Rb6HgSe4 (P63mc)
functional: r²SCAN, of the electrons alone, at long wavelengths
birefringence: 0.025
refractive index: 1.972

Be2B3P7O24 (P-4)
functional: r²SCAN, of the electrons alone, at long wavelengths
birefringence: 0.008
refractive index: 1.464

CaPb3Br8 (Pm-3m)
functional: r²SCAN, of the electrons alone
birefringence: 0.000
refractive index: 2.171

kawazulite (Bi2Te2Se)
functional: r²SCAN, of the electrons alone, at long wavelengths
birefringence: 0.963
refractive index: 4.463

CuC2N3 (Cmcm)
functional: r²SCAN, of the electrons alone
birefringence: 0.918
refractive index: 2.097

SbAsTe2I2 (P3m1)
functional: r²SCAN, of the electrons alone, at long wavelengths
birefringence: 1.058
refractive index: 3.817

mercury(II) cyanamide (P21/c)
functional: r²SCAN, of the electrons alone
birefringence: 0.720
refractive index: 2.109

lutetium chloride (C2/m)
functional: r²SCAN, of the electrons alone, at long wavelengths
birefringence: 0.090
refractive index: 1.710

LiPb2InSe4 (C2/m)
functional: r²SCAN, of the electrons alone, at long wavelengths
birefringence: 0.293
refractive index: 3.381

CsNa2P (Fm-3m)
functional: r²SCAN, of the electrons alone, at long wavelengths
birefringence: 0.000
refractive index: 2.577

thorium nitride iodide (P4/nmm)
functional: r²SCAN, of the electrons alone, at long wavelengths
birefringence: 0.257
refractive index: 2.387

Li2HgSeI2 (Cmc21)
functional: r²SCAN, of the electrons alone, at long wavelengths
birefringence: 0.274
refractive index: 2.033

Rb2Zn3Te4 (C222)
functional: r²SCAN, of the electrons alone
birefringence: 0.249
refractive index: 2.426

TlAgSe (Pnma)
functional: r²SCAN, of the electrons alone, at long wavelengths
birefringence: 0.269
refractive index: 3.685

LuOI (C2/m)
functional: r²SCAN, of the electrons alone
birefringence: 0.162
refractive index: 2.019

AlTaO4 (P3121)
functional: r²SCAN, of the electrons alone, at long wavelengths
birefringence: 0.020
refractive index: 1.630

Bi2SnSe4 (R-3m)
functional: r²SCAN, of the electrons alone, at long wavelengths
birefringence: 0.863
refractive index: 4.353

strontium iodide (Pnma)
functional: r²SCAN, of the electrons alone
birefringence: 0.032
refractive index: 1.894
measured: SrI2 (Pbca): refractive index 2.05 (at 435 nm, Eu-doped scintillator, at emission maximum)

Cd2AlCl5 (I222)
functional: r²SCAN, of the electrons alone
birefringence: 0.323
refractive index: 1.780

sodium trifluoroberyllate (Cc)
functional: r²SCAN, of the electrons alone, at long wavelengths
birefringence: 0.011
refractive index: 1.293

palladium phosphide sulfide (Pbcn)
functional: r²SCAN, of the electrons alone, at long wavelengths
birefringence: 0.974
refractive index: 3.486

PbGa2SiS6 (P1)
functional: r²SCAN, of the electrons alone, at long wavelengths
birefringence: 0.118
refractive index: 2.457

FrLaO2 (Pna21)
functional: HSE06, of the electrons alone, at long wavelengths
birefringence: 0.015
refractive index: 1.760

K6CdTe4 (P63mc)
functional: r²SCAN, of the electrons alone, at long wavelengths
birefringence: 0.040
refractive index: 1.986

NaCaSb (Pnma)
functional: r²SCAN, of the electrons alone, at long wavelengths
birefringence: 0.029
refractive index: 2.893

LuAuTe2 (P-421m)
functional: r²SCAN, of the electrons alone, at long wavelengths
birefringence: 0.361
refractive index: 3.619

Sc3AsO6 (P-3)
functional: r²SCAN, of the electrons alone, at long wavelengths
birefringence: 0.170
refractive index: 2.022

CdAuSeCl (C2/m)
functional: r²SCAN, of the electrons alone, at long wavelengths
birefringence: 0.182
refractive index: 2.484

KAs4O6Br (P6/mmm)
functional: r²SCAN, of the electrons alone
birefringence: 0.332
refractive index: 1.937

rosiaite-type calcium metaantimonate
functional: r²SCAN, of the electrons alone
birefringence: 0.178
refractive index: 1.836

Bi4CdTe7 (P-3m1)
functional: r²SCAN, of the electrons alone, at long wavelengths
birefringence: 0.726
refractive index: 4.704

Hg2Sb3Cl (C2/c)
functional: r²SCAN, of the electrons alone, at long wavelengths
birefringence: 0.507
refractive index: 3.549